DFT results

Q: What does r²SCAN give for ThRhSi3 (I4mm, tetragonal)?
A: The second-order elastic constant C11 is 214 GPa, the second-order elastic constant C12 is 99.0 GPa, the second-order elastic constant C13 is 102 GPa, the second-order elastic constant C33 is 223 GPa, the second-order elastic constant C44 is 72.7 GPa and the second-order elastic constant C66 is 71.7 GPa.

Q: What does r2SCAN+rVV10 give for CuMoTeO6 (P2_12_12, orthorhombic)?
A: The bulk elastic modulus is 66 GPa.

Q: What does r2SCAN+rVV10 give for Na2SnTeS4 (I-4, tetragonal)?
A: The effective mass of electrons is 0.68 mₑ.

Task: estimate the r²SCAN result for KCm2F8 (C2/m, monoclinic).
Answer: mean Bader charge on potassium atoms 0.92 e, average QTAIM charge on Cm 2.55 e and mean Bader charge on fluorine atoms -0.75 e